DFT results

## In₄Ir₂Y₃ [P6̄, no. 174], neutral interstitial H, 27-atom cell, μi = μi(pure element)
GAM results
remark: doubtful: it includes the strain energy of another functional's geometry
defect formation enthalpy ΔHf: 0.1 eV

## (1 1 0) GaLaSe₂ surface [Cmcm, no. 63], film thickness 8.2 Å
r²SCAN results
mean distance to the closest neighbouring atom: 2.678 angstrom
slab thickness between the outermost nuclei: 7.792 angstrom
shortest interatomic distance: 2.407 angstrom

## (1 1 0) FeGe₄La₂ surface [Amm2, no. 38], film thickness 7.6 Å
PBEsol results
remark: doubtful
average DOS within approximately ±0.2 eV of the Fermi level: 0.685 states/eV per atom
spin polarization ratio near the Fermi energy: -10.87 %
maximum site-projected spin moment: 1.994 μB

## (1 0 1) AuLa₂Pt₂ surface [P4/mbm, no. 127], film thickness 12.1 Å
HSE06 results
remark: doubtful
average DOS within approximately ±0.2 eV of the Fermi level: 0.462 states/eV per atom

## Al₂CuNiRu₂ [P4mm, no. 99], neutral Ni-on-Cu antisite, 24-atom cell, μi = μi(pure element)
PBEsol results
defect formation enthalpy ΔHf: -0.1 eV

## NbAu2 [P6/mmm], In substituting for Nb, 1 in 9
r²SCAN results
remark: doubtful
substitution energy E_sub: 1.0 eV

## Co2NiCu [P3m1], neutral Cu vacancy, 36-atom cell
r²SCAN results
remark: doubtful
net spin magnetization integrated over the cell: 38.28 μB

## ordered TlOCl₀.₅Br₀.₅ [Pmm2, no. 25], 2D slab, 3 monolayers
rVV10 results
energy of cleavage: 0.3 J/m2

## Al₆Ga₁₀PS₂Se₁₃ [Pm, no. 6], near configuration
PET-OMat-S+D3(BJ) (machine-learned potential) results
pair interaction energy (negative = attractive): 0.161 eV

## (0001) Pd₃Se₂ surface [R32, no. 155], film thickness 5.2 Å
PBEsol results
mean distance to the closest neighbouring atom: 2.429 angstrom
slab thickness between the outermost nuclei: 4.106 angstrom
shortest interatomic distance: 2.411 angstrom

## AgBr₂ClCs [I4/mmm, no. 139], neutral Br-on-Ag antisite (4-fold site), simulation box of 30 atoms
PBEsol results
remark: doubtful: the moment doesn't fit the electron count, so bands are partly filled on this k-mesh
net spin magnetization integrated over the cell: 0.518 μB
maximum site-projected spin moment: 0.060 μB

## AsGa₃NSb [Imm2, no. 44]
HISS results
average DOS within approximately ±0.2 eV of the Fermi level: 0.147 states/eV per atom